First-principles data

RPA@r²SCAN gives dimanganese phosphide (space group #140) a heat of formation of -0.24 eV per atom.